Q: What does harmonic transition-state theory on RPBE//rev-vdW-DF2 give for the reaction Ir(acac)(CO)2* + O* → Ir(acac)(CO)* + CO2* on Ir(211) (acac: acetylacetonate) (remark: only an estimate, as no saddle converged)?
A: The log10 k_fwd (s⁻¹ per site, unit coverages) at 200 °C is -8.4, the log10 k_fwd (s⁻¹ per site, unit coverages) at 300 °C is -4.8, the log10 k_fwd (s⁻¹ per site, unit coverages) at 400 °C is -2.2 and the log10 kb (s⁻¹ per site, unit coverages) at 300 °C is 0.6.

Q: What does harmonic transition-state theory on RPBE//rev-vdW-DF2 give for O atom transfer from adsorbed CH3N(CH3)CH2CH(CH2)O to the Al-terminated θ-CuAl2(001) surface, leaving CH3N(CH3)CH2CHCH2* (remark: the surface itself rearranges)?
A: The 200 °C forward rate constant, log10(k/s⁻¹) is 9.5, the 300 °C forward rate constant, log10(k/s⁻¹) is 10.2 and the 400 °C forward rate constant, log10(k/s⁻¹) is 10.7.

Q: What does harmonic transition-state theory on optB88-vdW//rev-vdW-DF2 give for the reaction RuOF4* → RuOF3* + F* on Ru(0001) (remark: the same calculation in rev-vdW-DF2 missed its lab check on barriers)?
A: The 200 °C forward rate constant, log10(k/s⁻¹) is 10.8, the 300 °C forward rate constant, log10(k/s⁻¹) is 11.3, the 400 °C forward rate constant, log10(k/s⁻¹) is 11.6, the log10 kb (s⁻¹ per site, unit coverages) at 300 °C is 6.5 and the log10 of the reactive sticking coefficient at 300 °C is 0.0.

Task: estimate the harmonic transition-state theory on optB88-vdW//rev-vdW-DF2 result for H atom transfer from adsorbed CNH to the Al-terminated Al3Ti(110) surface, leaving CN* (remark: the same calculation in rev-vdW-DF2 missed its lab check on barriers).
Answer: 200 °C forward rate constant, log10(k/s⁻¹) 3.8, 300 °C forward rate constant, log10(k/s⁻¹) 5.5, 400 °C forward rate constant, log10(k/s⁻¹) 6.7 and log10 kb (s⁻¹ per site, unit coverages) at 300 °C 3.1

Q: What does harmonic transition-state theory on r2SCAN+rVV10//rev-vdW-DF2 give for the reaction Rh(Cp)* → Rh* + (Cp)* on Rh(111) precovered with 7.9 CO per nm² (slab cell with a surface area of 1.01 nm²) (remark: the same calculation in rev-vdW-DF2 missed its lab check on clean surfaces' barriers; a lower path may have been missed; DFT didn't follow the whole path; the slab's lower magnetic state isn't used)?
A: The 200 °C forward rate constant, log10(k/s⁻¹) is -2.7, the 300 °C forward rate constant, log10(k/s⁻¹) is -0.3, the 400 °C forward rate constant, log10(k/s⁻¹) is 1.4 and the log10 kb (s⁻¹ per site, unit coverages) at 300 °C is 3.6.

Q: What does harmonic transition-state theory on r2SCAN+rVV10//rev-vdW-DF2 give for the reaction IrH* → Ir* + H* on Al/Ir-terminated IrAl(110) (remark: the same calculation in rev-vdW-DF2 missed its lab check on barriers)?
A: The 200 °C forward rate constant, log10(k/s⁻¹) is 13.0, the 300 °C forward rate constant, log10(k/s⁻¹) is 13.1, the 400 °C forward rate constant, log10(k/s⁻¹) is 13.1 and the log10 kb (s⁻¹ per site, unit coverages) at 300 °C is 11.6.

Task: estimate the harmonic transition-state theory on optB88-vdW//rev-vdW-DF2 result for the reaction Mo((CH3)3CN)(N(CH3)2)* → Mo((CH3)3CN)* + N(CH3)2* on Mo(321) (remark: the same calculation in rev-vdW-DF2 missed its lab check on barriers; a ligand is bound by another atom than usual).
Answer: 200 °C forward rate constant, log10(k/s⁻¹) 4.7, 300 °C forward rate constant, log10(k/s⁻¹) 6.2 and 400 °C forward rate constant, log10(k/s⁻¹) 7.3

Task: estimate the harmonic transition-state theory on r2SCAN+rVV10//rev-vdW-DF2 result for the reaction Ta(N(CH3)2)4(NH)* → Ta(N(CH3)2)3(NH)* + N(CH3)2* on N-terminated ε-TaN(10-11) (remark: the same calculation in rev-vdW-DF2 missed its lab check on barriers; no saddle, as the path falls straight to the products).
Answer: 200 °C forward rate constant, log10(k/s⁻¹) 9.4, 300 °C forward rate constant, log10(k/s⁻¹) 10.0, 400 °C forward rate constant, log10(k/s⁻¹) 10.5 and log10 kb (s⁻¹ per site, unit coverages) at 300 °C -9.2